First-principles data

With B1WC, we obtain for TaZrScO6 [P4_2nm, #102] (+2.4% (001) biaxial strain, out-of-plane dimension fixed) a calculated VBM–CBM gap of 4.60 eV.